DFT results

[r²SCAN+rVV10] Cu_3/ML-WS2 (ML = monolayer), energetically best arrangement flat on the substrate: shortest Cu-Cu distance in the cluster = 2.28 Å, closest contact with a surface S atom = 2.18 Å, qB(cluster) = 0.51 e, net Hirshfeld spin moment of the cluster = 0.3 μB, E_adh (vs. isolated cluster at its as-adsorbed geometry, positive if bound) = 2.21 eV
[rev-vdW-DF2] formation of CH3C(C)CHC* and adsorbed atomic carbon from CH3C(C)CHCC* on ruthenium (0001) precovered with O at an areal density of 11.8 at./nm², slab cell with a surface area of 1.02 nm² (remark: this method missed its lab check on clean surfaces' barriers): activation energy from the adsorbed reactant = 1.81 eV, reverse activation barrier from the separately adsorbed products = 1.10 eV, TS energy shift, covered minus clean surface, gas-referenced = 2.94 eV
[DD-r²SCAN] IGZO (space group P2/m), oxygen divacancy, ordered cations, at the O sites with nearest neighbours 3 In + 1 Zn (d_avg = 2.12 Å) and 3 In + 1 Zn (d_avg = 2.12 Å), spin moment 1 μB in the +1 charge state and 0 μB in the 0 charge state, with the 0 state in a metastable geometry (remark: one charge is never the lowest (negative U); such values missed their lab check): emission bandwidth at 0 K for hole capture by a center of charge 0 = 0.41 eV
[rev-vdW-DF2] reaction Sc(N(CH3)2)2* → Sc(CH3NCH2)(N(CH3)2)* + H* on Al/Sc-terminated Al3Sc(111): C-H bond length in the transition state (breaking bond) = 1.78 Å, magnitude of the TS imaginary frequency with the slab atoms held fixed = 566 1/cm, net adsorbate charge at the transition state from Bader analysis = -0.41 e, zero-point energy correction to the forward activation energy = -0.18 eV